| Formula | Case | Theory | Average length of the Hg–S bonds [Å] | Closest approach of hydrogen atoms in different molecules [Å] | Shortest intermolecular sulfur–hydrogen contact distance [Å] | Shortest intermolecular carbon–hydrogen contact distance [Å] | Shortest intermolecular mercury–sulfur contact distance [Å] |
|---|---|---|---|---|---|---|---|
| solid Hg(C9H18NS2)2 (C9H18NS2 has SMILES CC(C)CN(CC(C)C)C(=S)[S-]) | C2/c molecular crystal with 4 formula units in the primitive unit cell | rev-vdW-DF2 | 2.622 | 2.10 | 3.00 | 2.88 | 3.68 |